Y2IrGa2 (C2/m); DFT-r2SCAN; worst-axis ρ_0λ 44.5 ×10⁻¹⁶ Ω m²
FeRh2Ir (Cmmm); DFT-r2SCAN; worst-axis ρ_0λ 8.99 ×10⁻¹⁶ Ω m²
C12H20 (P-1); r2SCAN+rVV10; DOS effective mass m_d* of the conduction band 0.96 m₀; N_c at 300 K 2.4e+19 per cm³; CB1–CB2 separation 1.58 eV; hole effective mass 4.9 m₀; hole DOS mass m_dh 7.4 m₀; effective valence band density of states (300 K) 5.1e+20 per cm³
Y2Ir4ZnSn3 (P-4m2), 119Sn Mössbauer spectrum; DFT-r2SCAN; average Mössbauer isomer shift (IS) referenced to CaSnO3 or SnO2 1.44 mm/s
Nb2Ni3Zn (Fmmm); DFT-r2SCAN; spectral reflectance R(λ) at 450 nm 64 %; spectral reflectance R(λ) at 550 nm 59 %; spectral reflectance R(λ) at 633 nm 57 %; spectral reflectance R(λ) at 650 nm 57 %
AgGa2 (I4/mcm); DFT-r2SCAN; Ag 4d partial density of states at the Fermi level per eV per Ag atom 0.071; Ga 4s partial density of states at the Fermi level per eV per Ga atom 0.086; Ga 4p partial density of states at the Fermi level per eV per Ga atom 0.38
BaCeCuSe3 (Cmcm); r2SCAN+rVV10; occupied Cu 3d band center relative to the valence band maximum -2.58 eV; selenium 4p occupation number per atom 4.9; occupied Se 4p band center relative to the valence band maximum -3.31 eV
La3Ir4Si4 (Immm), 193Ir Mössbauer spectroscopy; DFT-r2SCAN; mean isomer shift δ with respect to metallic iridium 0.66 mm/s
Ag5Hg4P8Cl5 (C2/m); DFT-r2SCAN; occupied Cl 3p band center relative to the valence band maximum -2.56 eV
Ba3Y3ScTe8 (R-3m); r2SCAN+rVV10; calculated SOC-corrected band gap 0.00 eV
Li3MnO2F2 (Cmmm); r2SCAN+U; electron mass parallel to the c-axis 0.93 m₀; electron effective mass along the a axis 24 m₀
CsScSnI6 (P312); r2SCAN+rVV10; iodine 5p occupation number per atom 5.4; occupied I 5p band center relative to the valence band maximum -1.83 eV
LaZnAsN (R3m); DFT-r2SCAN; spectral reflectance R(λ) at 450 nm 14 %; spectral reflectance R(λ) at 550 nm 26 %; spectral reflectance R(λ) at 633 nm 44 %; spectral reflectance R(λ) at 650 nm 46 %
YAl3Cl12 (P3_112); r2SCAN+rVV10; hull distance 39 meV per atom; cohesive energy 3.99 eV atom⁻¹; density 2.09 g cm⁻³
Sc3Cu4Ge2Si2 (Immm); DFT-r2SCAN; enthalpy of formation -0.65 eV atom⁻¹
Sr2ZnGa3Ge4 (P-4m2); DFT-r2SCAN; enthalpy of formation -0.36 eV atom⁻¹